Simulation summary

Crystal  Symmetry  Case  Method  Result
ordered ZnS₀.₂Te₀.₈  R3m  under +3.38% shear between [112̄0] and [0001]  Stillinger-Weber (force field)  softest optical mode frequency at q = 0 (negative if unstable) 36.63 cm^-1
ordered Mg₀.₅Hg₀.₅S  R3̄m  (0001) plane strained biaxially by +1%  DFT-LDA  atomic volume 23 Å3/atom